Simulation summary

1. hexagonal Cu2 Fe1 Ga1 O4 (space group P-6m2): GGA-PBEsol (remark: doubtful) volume 10.3 Å³ per atom
2. Pt2SnGeSe2 (space group P21), -4.5% biaxial strain in the (001) plane, other dimensions held: HSE computed smallest direct gap 1.433 eV, energy relative to the unstrained cell 91.51 meV/atom, mean in-plane stress, positive in tension -18.56 GPa
3. orthorhombic Cd1 Mg1 O4 Zn2 (space group Cmmm): EV93 (remark: doubtful) hole mass (harmonic mean over directions) 0.863 m_e
4. orthorhombic Cr1 Fe1 H1 (space group Pmma), +1.5% biaxial strain in the (100) plane, other dimensions held: r²SCAN density of states within about 0.2 eV of the Fermi level 0.753 states/eV per atom, mean in-plane stress, positive in tension 9.706 GPa
5. rhombohedral Fe9 Hf2 Sc1 (space group R-3m): GGA-PBEsol density of states within about 0.4 eV of the Fermi level 0.995 states/eV per atom, spin polarisation near the Fermi level -2.79 %, largest spin moment on one atom 1.932 μB
6. orthorhombic Ca1 Cu3 O4 (space group Cmmm), -1.5% uniaxial strain along [010], other dimensions held: r²SCAN computed band gap 0.40 eV
7. Hf2MnPt9 (space group P4/mmm), spins alternating (100) planes: r²SCAN (remark: doubtful: it includes the strain energy of another functional's geometry) energy relative to the ferromagnetic start 26.22 meV per Mn atom
8. IrPt5 (space group C2/m), at 16 GPa: r²SCAN density of states within about 0.2 eV of the Fermi level 1.389 states/eV per atom